Calculated properties

| Compound | Space group | Case | Method | Result |
|---|---|---|---|---|
| Ti-Nb-Cu compound TiNbCu₄ | F-43m | biaxial ε_∥ = +3%, (001) plane | SevenNet-0 (machine-learned potential) | strain energy 9.884 meV atom⁻¹; mean in-plane stress σ_∥ (positive = tensile) 3.809 GPa |
| tungsten molybdenum oxide WMoO₆ | - | sheet, -1.2% in-plane biaxial strain | DFT-PBE | strain energy 4.634 meV atom⁻¹; average in-plane stress σ_2D (+ tensile, − compressive) -3.295 N/m |
| O3-NaScO2 | R-3m | +4.5% biaxial strain in the (0001) plane, other dimensions held | rSCAN | strain energy 47.74 meV atom⁻¹; mean in-plane stress σ_∥ (positive = tensile) 13.55 GPa |
| α-O₇P₂Sn₂ | - | biaxial ε_∥ = +1.5%, (001) plane | DFT-PBEsol | strain energy 1.147 meV atom⁻¹; mean in-plane stress σ_∥ (positive = tensile) 1.170 GPa |
| ZrGeO4 | I-4m2 | +4.5% biaxial strain in the (110) plane | DFT-PBE | strain energy 31.36 meV atom⁻¹; mean in-plane stress σ_∥ (positive = tensile) 8.412 GPa |
| calcium palladium arsenide CaPd₂As₂ | I4/mmm | biaxial ε_∥ = +2%, (001) plane | SevenNet-l3i5 (machine-learned potential) | strain energy 3.098 meV atom⁻¹; mean in-plane stress σ_∥ (positive = tensile) 1.245 GPa |
| Sb₂Se₂Te | R-3m | +2% (0001) biaxial strain, out-of-plane dimension fixed | PBE+D3(BJ) | strain energy 7.183 meV atom⁻¹; mean in-plane stress σ_∥ (positive = tensile) 2.035 GPa |
| GeSb₂Se₄ | - | sheet, uniaxial strain ε_yy = -2%, y in-plane and ⊥ shortest lattice vector | rev-vdW-DF2 | strain energy 2.196 meV atom⁻¹; in-plane uniaxial stress (+ tensile, − compressive) -1.775 N/m |
| Fe-Pt-Pd-Ni compound FePtPdNi | Cmmm | +1.5% (001) biaxial strain, out-of-plane dimension fixed | EAM (force field) | strain energy 7.502 meV atom⁻¹; mean in-plane stress σ_∥ (positive = tensile) 6.037 GPa |
| silver lithium fluoride Ag₅LiF₆ | P-3m1 | -3% (0001) biaxial strain, out-of-plane dimension fixed | PET-MAD-S 1.6 (machine-learned potential) | strain energy 9.656 meV atom⁻¹; mean in-plane stress σ_∥ (positive = tensile) -4.191 GPa |
| ScGaAl2N4 | Pm | +4.5% biaxial strain in the (010) plane, other dimensions held | PET-MAD-S 1.6 (machine-learned potential) | strain energy 59.04 meV atom⁻¹; mean in-plane stress σ_∥ (positive = tensile) 16.70 GPa |
| wurtzite CSi | - | +1% axial strain in the [0001] direction | Vashishta (force field) | strain energy 0.947 meV atom⁻¹; uniaxial normal stress (compression negative) 2.955 GPa |
| Ge₃O₈Si | C2/m | -1.6% axial strain in the [100] direction | PBEsol+D3 | strain energy 1.111 meV atom⁻¹; uniaxial normal stress (compression negative) -2.564 GPa |
| Ni-Fe compound NiFe | R-3m | +1.6% (0001) biaxial strain, out-of-plane dimension fixed | MACE-MPA-0 (machine-learned potential) | strain energy 6.762 meV atom⁻¹; mean in-plane stress σ_∥ (positive = tensile) 5.722 GPa |
| calcium strontium oxide CaSrO₄ | I422 | +3% axial strain in the [001] direction | DFT-PBEsol | strain energy 7.488 meV atom⁻¹; uniaxial normal stress (compression negative) 6.447 GPa |
| AuCu3-type ScIn3 | Pm-3m | -2.4% uniaxial strain along [111] | PET-OMat-S (machine-learned potential) | strain energy 2.402 meV atom⁻¹; uniaxial normal stress (compression negative) -1.409 GPa |
| Al₂O₄Zn spinel | - | biaxial ε_∥ = +1.2%, (001) plane | DFT-r2SCAN | strain energy 2.352 meV atom⁻¹; mean in-plane stress σ_∥ (positive = tensile) 3.466 GPa |
| B2 MgSc | Pm-3m | +0.8% uniaxial strain along [110] | PET-MAD-S 1.6 (machine-learned potential) | strain energy 0.378 meV atom⁻¹; uniaxial normal stress (compression negative) 0.647 GPa |
| tantalum oxide Ta₆O | C2/m | -3% (001) biaxial strain, out-of-plane dimension fixed | MACE-MPA-0 (machine-learned potential) | strain energy 58.95 meV atom⁻¹; mean in-plane stress σ_∥ (positive = tensile) -20.88 GPa |
| Mg2AsI | P3m1 | -1.5% biaxial strain in the (10-10) plane | DFT-PBE | strain energy 3.481 meV atom⁻¹; mean in-plane stress σ_∥ (positive = tensile) -1.382 GPa |
| cubic double perovskite Ba₂NbO₆Y | - | +1.5% (110) biaxial strain, out-of-plane dimension fixed | SevenNet-0 (machine-learned potential) | strain energy 6.522 meV atom⁻¹; mean in-plane stress σ_∥ (positive = tensile) 4.271 GPa |
| Mn4ZnO8 | C2/m | +0.8% biaxial strain in the (001) plane | CHGNet 0.3.0 (machine-learned potential) | strain energy 0.950 meV atom⁻¹; mean in-plane stress σ_∥ (positive = tensile) 1.629 GPa |
| tungsten molybdenum selenide W₃MoSe₈ | Pmm2 | biaxial ε_∥ = +2%, (010) plane | PBE+D3(BJ) | strain energy 10.54 meV atom⁻¹; mean in-plane stress σ_∥ (positive = tensile) 4.290 GPa |
| indium aluminum oxide In₃AlO₆ | R3 | biaxial ε_∥ = -1.2%, (0001) plane | DFT-PBE | strain energy 4.083 meV atom⁻¹; mean in-plane stress σ_∥ (positive = tensile) -4.356 GPa |
| tetragonal YOCl | P4/nmm | +1.5% biaxial strain in the (001) plane | MACE-MPA-0 (machine-learned potential) | strain energy 2.423 meV atom⁻¹; mean in-plane stress σ_∥ (positive = tensile) 1.498 GPa |
| barium lead hafnium oxide BaPbHf₂O₆ | P4/mmm | [110], [001] shear strain component = +4.5% | DFT-PBEsol | strain energy 7.127 meV atom⁻¹; shearing stress 3.608 GPa |
| zirconium iron silicide ZrFe₆Si₆ | Cmmm | +2.25% [1-100] uniaxial strain, lateral dimensions fixed | PET-OMat-S (machine-learned potential) | strain energy 5.168 meV atom⁻¹; uniaxial normal stress (compression negative) 5.818 GPa |
| lead zirconium hafnium oxide Pb₂ZrHfO₆ | Pmm2 | -0.8% axial strain in the [001] direction | DFT-PBE | strain energy 0.422 meV atom⁻¹; uniaxial normal stress (compression negative) -1.028 GPa |
| Th2S3-type O₃Ti₂ | - | biaxial ε_∥ = +2%, (001) plane | GFN1-xTB (tight binding) | strain energy 6.915 meV atom⁻¹; mean in-plane stress σ_∥ (positive = tensile) 5.924 GPa |
| Pb₆SeTe₅ | P-3m1 | -2% axial strain in the [11-20] direction | GFN1-xTB (tight binding) | strain energy 1.961 meV atom⁻¹; uniaxial normal stress (compression negative) -1.045 GPa |
| TaNbV3Mn | R3m | +2% biaxial strain in the (0001) plane | PET-MAD-S 1.6 (machine-learned potential) | strain energy 11.53 meV atom⁻¹; mean in-plane stress σ_∥ (positive = tensile) 6.554 GPa |
| manganese cobalt telluride MnCoTe₂ | Pmma | biaxial ε_∥ = -2%, (001) plane | SevenNet-l3i5 (machine-learned potential) | strain energy 9.127 meV atom⁻¹; mean in-plane stress σ_∥ (positive = tensile) -4.202 GPa |